Computed values

HSE06-D3(BJ)//r²SCAN+rVV10 with a CCSD(T) cluster correction gives the etch step (*Si)Si(OH)3 + H2O(g) + H2O(g) → *SiH + H2O(g) + Si(OH)4(g) (H2O breaking the last Si-Si back bond, with a second H2O as the proton's relay; once the site has reacted with 2 H2O) on (111)-oriented silicon in which every top surface atom carries one H atom (1.15 nm² cell) (remark: not checked against measurements) a co-adsorption energy of the two reactant molecules (negative if bound) of -0.90 eV.